DFT results

Task: estimate the BEEF-vdW result for the (10-11) facet of IrO6Ru2 in P-3m1 (11.2 Å thick) (remark: doubtful: it includes the strain energy of another functional's geometry).
Answer: surface energy 0.64 J/m2

Task: estimate the PBEsol result for the (110) surface of TiVC in I41md (4.3 Å film).
Answer: work function 4.09 eV

Task: estimate the r2SCAN result for the (11-20) facet of CoCu4Ni in P3m1 (5.0 Å thick).
Answer: density of states within about 0.2 eV of the Fermi level 0.583 states/eV per atom, spin polarisation near the Fermi level -43.21 % and largest spin moment on one atom 2.024 μB

Task: estimate the PET-MAD-S 1.6 (machine-learned potential) result for Cl2F12KRb in R-3.
Answer: elastic constant C44 6.84 GPa, highest zone-centre vibration of the computed cell 608.8 cm⁻¹, energy of mixing from KClF6 and RbClF6 in the R-3 structure 1.124 meV/atom, Poisson's ratio (Hill average) 0.277, longitudinal speed of sound in a polycrystal 3.345 km/s and transverse speed of sound in a polycrystal 1.859 km/s

Q: What does BEEF-vdW give for Ga5Zn3 in R-3m?
A: The energy of formation is 0.04 eV/atom.

Task: estimate the PBEsol result for CoFeSn4 in I422.
Answer: density of states within about 0.2 eV of the Fermi level 0.738 states/eV per atom, spin polarisation near the Fermi level -35.11 % and largest spin moment on one atom 1.274 μB

Task: estimate the OFR2 result for BaO7Rh4S in Cm (near pair).
Answer: calculated widest gap near the Fermi level 0.334 eV and calculated gap between filled and empty levels 0.000 eV

Task: estimate the HSE06 result for a neutral Ni monovacancy (next to 4 Se and 2 Te) in a sheet of Ni2Se3Te (36 atoms/cell).
Answer: work function 4.88 eV

Q: What does MACE-MPA-0 (machine-learned potential) give for a neutral Mg-on-Y antisite defect in Mg4Pt2Y in P42/mnm (28-atom host supercell, chemical potentials taken from the elemental phases)?
A: The defect formation energy is 1.12 eV.

Q: What does LC-ωPBE give for a neutral Na-on-Sn antisite (site 1 of 2) in NaLiSn2Br6 in R3 (30-atom cell) (remark: doubtful)?
A: The calculated widest gap near the Fermi level is 4.127 eV and the net spin moment of the cell is 1 μB.

Task: estimate the DD-PBE0 result for a P-on-O substitution (site 2 of 5) in Li4MoO5 in P-1 (site fraction 1/20) (remark: doubtful).
Answer: calculated widest gap near the Fermi level 2.210 eV

Q: What does r2SCAN+SOC give for a neutral Ge-on-W antisite in WRu3Ge4 in R3 (32-atom cell)?
A: The density of states within about 0.4 eV of the Fermi level is 0.506 states/eV per atom.

Task: estimate the r2SCAN result for Ta substituting for Ti in TiNb2 in I4/mmm (1 in 9).
Answer: lattice constant a 3.305 Å, lattice constant c 9.739 Å, mean distance from the doped site to its 14 nearest neighbours 3.042 Å and change in volume per atom 0.190 %

Q: What does HSE06 give for the (100) surface of CaGeO3 perovskite in Pnma (5.3 Å film)?
A: The calculated band gap is 4.08 eV.

Q: What does SevenNet-0+D3(BJ) (machine-learned potential) give for AlB3N2P2 in Cm?
A: The volume is 11.6 Å³/atom.

Q: What does r2SCAN give for a sheet of GeTe?
A: The electron affinity is 3.56 eV.

Q: What does optB88-vdW give for Ga3PtY3 in P-1?
A: The density of states within about 0.4 eV of the Fermi level is 0.722 states/eV per atom.

Task: estimate the PET-OMAD-S (machine-learned potential) result for a neutral He interstitial in KLiHgF6 in P312 (27-atom cell, from the pure elements).
Answer: defect formation energy 0.13 eV

Task: estimate the LDA result for a Hf-on-La substitution in Cs2LaLuS4 in P-3m1 (site fraction 1/4) (remark: doubtful).
Answer: calculated widest gap near the Fermi level 1.490 eV

Q: What does PBEsol give for the (110) facet of Ag8Sc in I4/mmm (6.1 Å thick)?
A: The density of states within about 0.2 eV of the Fermi level is 0.464 states/eV per atom.

Task: estimate the rev-vdW-DF2+U+SOC result for rhombohedral O4SrU.
Answer: calculated widest gap near the Fermi level 2.496 eV and calculated gap between filled and empty levels 2.496 eV

Task: estimate the r2SCAN result for a Zn-on-In substitution in AgCuGaInSe4 in I-4 (site fraction 1/4).
Answer: substitution energy 0.39 eV

Task: estimate the SevenNet-0 (machine-learned potential) result for a Be-on-Ga substitution in zincblende GaSb (site fraction 1/16).
Answer: substitution energy 0.35 eV

Q: What does r2SCAN give for Zn4Si3GeAs8 in C2?
A: The density of states within about 0.4 eV of the Fermi level is 0.082 states/eV per atom and the energy of mixing from ZnGeAs2 and ZnSiAs2 in the Ama2 structure is -4.301 meV/atom.